Computed values

## CuGaSiTe₄ (110) surface (No. 82), against: TiO2
band alignment (HSE06, as a correction to r²SCAN+rVV10) results
barrier for electrons from rutile TiO2 by HSE06 at the most stable face: 0.85 eV
barrier for holes from rutile TiO2 by HSE06: -2.68 eV
limiting barrier from rutile TiO2 by HSE06: -2.68 eV